{"compound": "R-3m CdCN2(01-12) on P-3m1 SrMg2N2(10-11)", "method": "r2SCAN+rVV10 with HSE06 band edges", "VBO (CdCN2 relative to SrMg2N2) [eV]": -0.880, "CBO (CdCN2 relative to SrMg2N2) [eV]": -0.228}